Computed values

PBEsol run on CaY2ZrO6 [R3], Lu substituting for Y (site 2 of 2), 1 in 8 finished: ΔE_sub = 0.16 eV
r2SCAN+rVV10+SOC run on Ta₂Pd [Fmmm] finished: average DOS within approximately ±0.4 eV of the Fermi level = 0.759 states/eV per atom
r2SCAN+rVV10 run on manganese aluminum (MnAl) [Pm3̄m] finished: average DOS within approximately ±0.2 eV of the Fermi level = 0.522 states/eV per atom, average Fermi velocity = 5.375 10⁵ m/s, spin polarization P close to the Fermi level = -37.42 %, max. atomic spin moment m_s = 3.295 μ_B; vs expt.: MnAl (τ, P4/mmm): ordered moment 1.94 μB (for Mn)
r²SCAN run on IrRh₂Zn(100) surface [I4̄m2], 3.8 Å film finished: average DOS within approximately ±0.2 eV of the Fermi level = 1.066 states/eV per atom